Calculated properties

Compound, Symmetry, Case, Method, Remark, (−/2−) thermodynamic transition level above the valence band edge [eV], (−/2−) thermodynamic transition level below the conduction band edge [eV]
4H-SiC, P63mc, "Pd on Si's site, on the hexagonal site of Si, net spin 3 μB at charge -1 and 2 μB at charge -2", r2SCAN, this method missed its lab check, 2.22, 0.38